Li5CuO3 (P3m1) by r2SCAN+U, harmonic => minimum Γ-point optical phonon frequency using r2SCAN with a Hubbard U correction (imaginary modes negative) 132 cm^-1, highest zone-centre mode frequency from r²SCAN+U, neglecting LO–TO splitting 649 cm^-1, min ω_ph(q) over cell-doubling q (r2SCAN+U, < 0 if imaginary) -66 cm^-1, wavenumber of the largest imaginary mode at the r²SCAN+U level (written as negative, 0 if absent) -66 cm^-1, upper limit of the r²SCAN+U phonon spectrum 704 cm^-1
KVO3 (Pbcm), element: V by r2SCAN+U, harmonic => minimum Γ-point optical phonon frequency using r2SCAN with a Hubbard U correction (imaginary modes negative) 42 cm^-1, highest zone-centre mode frequency from r²SCAN+U, neglecting LO–TO splitting 1001 cm^-1, min ω_ph(q) over cell-doubling q (r2SCAN+U, < 0 if imaginary) 23 cm^-1, wavenumber of the largest imaginary mode at the r²SCAN+U level (written as negative, 0 if absent) 0 cm^-1, upper limit of the r²SCAN+U phonon spectrum 1019 cm^-1, r²SCAN+U mean phonon frequency ⟨ω⟩ 354 cm^-1
Li2CrO3 (C2/m) by harmonic phonons (r2SCAN+U, with PBEsol+U's Born charges) => minimum Γ-point optical phonon frequency using r2SCAN with a Hubbard U correction (imaginary modes negative) 116 cm^-1, highest zone-centre mode frequency from r²SCAN+U, neglecting LO–TO splitting 725 cm^-1, min ω_ph(q) over cell-doubling q (r2SCAN+U, < 0 if imaginary) 61 cm^-1, wavenumber of the largest imaginary mode at the r²SCAN+U level (written as negative, 0 if absent) 0 cm^-1, upper limit of the r²SCAN+U phonon spectrum 746 cm^-1, r²SCAN+U mean phonon frequency ⟨ω⟩ 406 cm^-1
LiCuO2 (Fd-3m) by harmonic phonons (r2SCAN+U, with PBEsol+U's Born charges) => minimum Γ-point optical phonon frequency using r2SCAN with a Hubbard U correction (imaginary modes negative) 189 cm^-1, highest zone-centre mode frequency from r²SCAN+U, neglecting LO–TO splitting 543 cm^-1, min ω_ph(q) over cell-doubling q (r2SCAN+U, < 0 if imaginary) 111 cm^-1, wavenumber of the largest imaginary mode at the r²SCAN+U level (written as negative, 0 if absent) 0 cm^-1, upper limit of the r²SCAN+U phonon spectrum 566 cm^-1, r²SCAN+U mean phonon frequency ⟨ω⟩ 361 cm^-1